First-principles data

4H-silicon carbide, defect pair of a carbon-on-silicon antisite and interstitial hydrogen (C(Si)–H(i)), Si(h) site, total magnetization 0 μ_B (q = +1) and 1 μ_B (q = 0), metastable structure at q = +1 by DFT-HSE06 → (0/+) level relative to the valence band maximum 1.44 eV, (0/+) level's depth below the conduction band minimum 1.70 eV
a-In–Ga–Zn–O with cation ratio In:Ga:Zn = 1:2:1, Ga atom (neighbours O at 1.82, 1.82, 1.87 and 1.88 Å; nearest metal Ga at 3.08 Å; 4.44 Å from the defect) at interstitial H (charge 0; as H on metal; nearest metals Zn at 1.9 Å, Ga at 2.7 Å, Ga at 3.0 Å, Ga at 3.2 Å and Zn at 3.4 Å) by LAK on r2SCAN geometries (remark: a learned potential made the glass; the structure isn't a minimum in HSE06; this form is never the stable one in HSE06) → site-projected s spin magnetisation (PAW sphere) 0.001 electrons, p-electron spin moment of the atom within its PAW sphere 0.003 electrons, local d spin magnetization in the PAW sphere 0.001 electrons
solution-phase reaction CH3C(O)OOH + Ge(OH)(SiH3)3 → CH3COOH + Ge(OH)(SiH3)2(OSiH3) (solvent: water), 1 M in pure H2O, no dissociation, no explicit solvent waters by PBE0-D3(BJ)/SMD//B3LYP-D4 (remark: checked against only a few measurements) → ΔrG(25 °C) -418.7 kJ/mol
adsorbed AlH3(N(CH3)3) on Al3Ti(110) with Al termination by detailed balance with unit sticking on rev-vdW-DF2 (remark: this method missed its lab check on binding energies) → log10 of the rate constant for desorption in s⁻¹ at 200 °C 2.7, log10 of the rate constant for desorption in s⁻¹ at 300 °C 5.3, log10 of the rate constant for desorption in s⁻¹ at 400 °C 7.1
the aqueous cleavage of the Si-O bond of Si(CH3)2F-OSiH3 (a cluster model of a low-k organosilicate) by acid hydrolysis with H3O⁺, 3 further explicit waters, etchant at 1 mol/L, associative path by ωB97M-V/SMD//B3LYP-D4 (remark: this method missed its lab check; probably too high, as the hydronium must stay beside the bond) → Gibbs free energy of the reactant complex relative to the separated reactants at 25 °C 34.6 kJ/mol, ΔG‡(TS1) relative to separated reactants (Si–O formation + 2 H transfers, 25 °C) 96.8 kJ/mol, Gibbs free energy of the product complex relative to the separated reactants at 25 °C 54.2 kJ/mol
hexagonal lanthanum(III) oxide [P-3m1, no. 164], defect pair of aluminum at the lanthanum position and interstitial oxygen (Al(La)–O(i)), most stable configuration of each charge state by DFT-HSE06 (remark: the pair may not be bound; not checked against measurements) → (0/+) level relative to the valence band maximum 1.07 eV, ∂(ε(+1/0) − E_VBM)/∂P -38 meV/GPa, d(EC − ET)/dp, +1/0 level 43 meV/GPa
gas-phase ion-pair formation e⁻ + Mo(NtBu)H2 → MoH2⁻ + NtBu⁺ (rearranged) + e⁻ by CCSD(T)//ωB97X-D3(BJ) (remark: not checked against measurements; some of this molecule's thresholds have a large triples correction) → 0 K thermochemical limit for the reaction 9.83 eV
helium–gold neutral-atom pair in isolation, lowest-energy electronic state found by scalar-relativistic r2SCAN → energy separation of the two lowest-lying electronic configurations found at an internuclear distance of 0.35 Å 0.71 eV, energy separation of the two lowest-lying electronic configurations found at an internuclear distance of 0.4 Å 0.84 eV, energy separation of the two lowest-lying electronic configurations found at an internuclear distance of 0.45 Å 0.92 eV, energy separation of the two lowest-lying electronic configurations found at an internuclear distance of 0.5 Å 0.98 eV
silicon (001) (clean, 2x1 reconstruction), band of the antisymmetric N-H stretch of NH2 bonded to Si (one mode per cell) at the reacting site after the step NH3(g) → NH2* + H* (at the two atoms of one dimer (bare Si and bare Si)), computational cell 2.4 nm² in area by DFT-PBEsol (remark: the product may have lower forms) → band position (harmonic approximation) 3529 1/cm
polar orthorhombic (Pca21) HfO2 with Sc on 12.5% of the cation sites and Ta on 12.5% of the cation sites, stress-free, one quasi-random Hf24Sc4Ta4O64 cell, single domain, axis 1 the long one and 3 along the polarization as counted from fluorite by DFT-r2SCAN (remark: not checked against measurements) → stiffness tensor element c11 356 GPa, stiffness tensor element c22 404 GPa, stiffness tensor element c33 399 GPa, stiffness tensor element c23 127 GPa, stiffness tensor element c13 97 GPa, stiffness tensor element c12 133 GPa
sodium–mercury neutral-atom pair in isolation, ΔE = E_pair − ΣE_atom, lowest electronic state identified by scalar-relativistic LDA (remark: not checked against measurements) → interaction energy ΔE_int at 0.25 Å 8381.1 eV, interaction energy ΔE_int at 0.3 Å 5375.0 eV, interaction energy ΔE_int at 0.35 Å 3622.6 eV, interaction energy ΔE_int at 0.4 Å 2537.1 eV, interaction energy ΔE_int at 0.45 Å 1820.5 eV, interaction energy ΔE_int at 0.5 Å 1327.2 eV
amorphous Si3N4 with 4.3×10¹⁴ cm⁻² NH2 and 4.3×10¹⁴ cm⁻² NH, reaction N-H* + SiH(NMe2)3 → N-SiH(NMe2)2* + HNMe2 (SiH(NMe2)3 = tris(dimethylamino)silane), 1.16 nm² supercell, gas pressure 10 Pa by transition-state theory on optB88-vdW//r2SCAN+rVV10 (remark: r2SCAN+rVV10 missed its lab check on sticking probabilities; its edge-sharing tetrahedra may be unusually reactive; one patch of a glass that a learned potential made; the adsorbed and transition states count from slightly different forms of the surface; the slab has a lower form) → log10 of net reaction events per site per second at 150 °C, disregarding competing reactions -6.3, log10 of net reaction events per site per second at 250 °C, disregarding competing reactions -5.6, log10 of net reaction events per site per second at 350 °C, disregarding competing reactions -5.1, log10 of net reaction events per site per second at 450 °C, disregarding competing reactions -4.7